## alpha-cristobalite SiO2 (101) surface carrying 4.9 × 10¹⁴ single silanols/cm², band of the bend of CH bonded to two C and Hf (the 2nd highest in wavenumber of 6 such; one mode per cell) at the reacting site after the step O-H* + HfCp(NMe2)3 → O-Hf(C5H5)(NMe2)2* + HNMe2, 1.6 nm² per periodic cell
DFT-PBEsol results
remark: not checked against measurements; the product may have lower forms
IIR per cell (E ⊥ surface): 0.0 km/mol

## H-terminated Si(110) (apart from the reaction site), band of the bend of SiH bonded to three Si (4 modes per cell) at the reacting site before the step PH3(g) → PH2* + H* (at two bonded surface atoms (bare Si and bare Si)), 1.3 nm² per periodic cell
DFT-PBEsol results
remark: not checked against measurements
IIR per cell (E ⊥ surface): 1.4 km/mol